DFT results

rhombohedral MnBi₂Te₄ (R3̄m, No. 166), free-standing 2D crystal, 2-layer stack
functional: hybrid DFT (HSE06)
CBM depth below vacuum: 3.8 eV

NaBiSSe (R3m), (11-20) surface, 4.1 Å film
functional: HSE06@PBE
CBM depth below vacuum: 2.5 eV

(010) monoclinic GeSiN₂O surface (Cc, No. 9), 5.6 Å thick film
functional: DFT (PBEsol)
CBM depth below vacuum: 4.3 eV

(111) Si surface, 15.8 Å layer with hydrogen surface passivation
functional: DFT (r2SCAN)
CBM depth below vacuum: 3.8 eV

(112̄0) trigonal Ga₃PAsSb surface (P3m1, No. 156), 8.2 Å thick film
functional: DFT (PBEsol)
CBM depth below vacuum: 3.8 eV

Hf₂SnS₆, neutral vacancy on the Hf sublattice in a sheet, 27 atoms per supercell
functional: hybrid DFT (HSE06)
remark: doubtful
CBM depth below vacuum: 4.9 eV

tetragonal SrTiO3 (I4/mcm), (100) surface, 8.3 Å film
functional: r²SCAN+D3(BJ)-ATM
CBM depth below vacuum: 3.6 eV
experimental value: SrTiO3 (Pm-3m): electron affinity 3.9 eV

In3GaN4 (Cm), (010) surface, 6.9 Å film
functional: HSEsol
CBM depth below vacuum: 4.5 eV

Sb₂Te₂S, free-standing 2D crystal
functional: PBEsol+D3(BJ)
CBM depth below vacuum: 4.4 eV

monoclinic ZrSnS₄ (P2/m, No. 10), free-standing 2D crystal, 2-layer stack
functional: DFT (PBEsol)
CBM depth below vacuum: 6.4 eV

SiS2 (P21/c), sheet, 1 layer
functional: SCAN
CBM depth below vacuum: 3.1 eV

(110) beta-SiC surface, 4.6 Å layer with hydrogen surface passivation
functional: DFT (PBEsol)
CBM depth below vacuum: 2.7 eV